- Ni2ZrY2 (space group Immm, No. 71): r²SCAN electronic DOS at the Fermi energy 0.94 per eV per atom
- LaCuAuGa2 (space group Imm2): r²SCAN EFG tensor eigenvalue Vzz for Au 2.58 ×10²¹ V/m², electric field gradient asymmetry η at the gold nucleus 0.41, abs(CQ) for Au 34.1 MHz, highest-frequency Au NQR line 17.5 MHz
- Hf3Au2In3 (space group P-62m), 197Au Mössbauer spectrum: r²SCAN gold quadrupole splitting Δ 0.19 mm/s, EFG tensor eigenvalue Vzz for Au 1.79 ×10²¹ V/m², electric field gradient asymmetry η at the gold nucleus 0.00
- SnMnSc (space group P-62m, No. 189): r²SCAN + spin-orbit coupling MCA constant 0.26 MJ/m³, magnetocrystalline anisotropy energy 0.10 meV per magnetic atom
- Hf3PtAu2Zn3 (space group P-62m), 197Au Mössbauer spectrum: r²SCAN gold quadrupole splitting Δ 2.66 mm/s, EFG tensor eigenvalue Vzz for Au 25.1 ×10²¹ V/m², electric field gradient asymmetry η at the gold nucleus 0.00
- Al2MnCr2Mo (space group P4mm, No. 99): r²SCAN + spin-orbit coupling Mo orbital moment for magnetization along the c axis 0.004 μB, Mn orbital moment for magnetization along the c axis 0.018 μB, molybdenum orbital moment m_orb for S ∥ a 0.009 μB, manganese orbital moment m_orb for S ∥ a 0.017 μB
- AgIrY3 (space group Fmmm, No. 69), Mössbauer hyperfine parameters of 193Ir: r²SCAN iridium quadrupole splitting Δ 1.09 mm/s, EFG tensor eigenvalue Vzz for Ir 6.44 ×10²¹ V/m², electric field gradient asymmetry η at the iridium nucleus 0.79
- IrScCl6 (space group C2, No. 5): r²SCAN+rVV10 EFG tensor eigenvalue Vzz for Ir -1.44 ×10²¹ V/m², electric field gradient asymmetry η at the iridium nucleus 0.44
- PuAuF6 (space group P-1, No. 2): r²SCAN electron mass parallel to the a-axis 4.8 m_0
- SrO2 (space group C2/c, No. 15), Cl substituting for O (ClO), equilibrated with the crystal's decomposition phases: r²SCAN with HSE06 band edges formation energy at the VBM for charge state +1 0.44 eV
- C17H11AuClN5Pt (space group Cmc21), 197Au Mössbauer spectrum: r²SCAN+rVV10 gold quadrupole splitting Δ -6.62 mm/s, EFG tensor eigenvalue Vzz for Au -62.0 ×10²¹ V/m², electric field gradient asymmetry η at the gold nucleus 0.19
- Au4Pd3Ca2 (space group Fmmm, No. 69): r²SCAN abs(CQ) for Au 235 MHz, highest-frequency Au NQR line 123 MHz